tetragonal (P4mm) PbZr0.5Ti0.5O3(001) sandwiched between short-circuited V(001) electrodes (16 cation planes thick, ending in (Zr,Ti)O2 below and PbO above, ordered alloy, bcc V strained to fit the film, single domain, polarized toward the top interface, planes counted from the interface that the polarization points away from) was studied in r²SCAN+rVV10 (remark: not checked against measurements; the electrode is strained by up to 5.3%), where its mean net Bader charge on the cations of cation layer 1 equals 2.32 e, its mean net Bader charge on the cations of cation layer 2 equals 1.39 e, its mean net Bader charge on the cations of cation layer 3 equals 2.45 e, its mean net Bader charge on the cations of cation layer 4 equals 1.40 e, its mean net Bader charge on the cations of cation layer 5 equals 2.45 e and its mean net Bader charge on the cations of cation layer 6 equals 1.40 e.

a w-Al0.67Sc0.33N(0001) capacitor (Mo(110) electrodes, shorted, V = 0) (8 cation planes thick, ordered alloy with zigzag chains of the rarer cation, bcc Mo strained to fit the film, abrupt single-domain model, with W in place of the metal of the electrode's first plane at its top interface, polarized away from the top interface, planes counted from the interface that the polarization points away from) was studied in r²SCAN+rVV10 (remark: not checked against measurements), where its mean net Bader charge on the cations of cation layer 1 equals 2.18 e, its mean net Bader charge on the cations of cation layer 2 equals 2.22 e, its mean net Bader charge on the cations of cation layer 3 equals 2.22 e, its mean net Bader charge on the cations of cation layer 4 equals 2.22 e, its mean net Bader charge on the cations of cation layer 5 equals 2.22 e and its mean net Bader charge on the cations of cation layer 6 equals 2.22 e.